DFT results

r2SCAN predicts that Pd2NiAl (I4/mmm) has a volume-specific absorption cross-section σ$_{abs}$/V of a small sphere in H₂O (400–700 nm) of 18 μm²/μm³ and a volume-specific absorption cross-section σ$_{abs}$/V of a small sphere in H₂O (700–1350 nm) of 4.6 μm²/μm³.